Computed values

We ran HSE on ZnSnO2 (space group Pbca) (wavelength: 589) and found that its 589 nm refractive index calculated with the HSE06 hybrid functional is 2.20 and its Δn at 589 nm (HSE06 bands) is 0.012.
When double perovskite Sr2AlTaO6 (space group Fm-3m) (wavelength: 589) is calculated with HSE, the 589 nm refractive index calculated with the HSE06 hybrid functional is 1.98 and the Δn at 589 nm (HSE06 bands) is 0.000.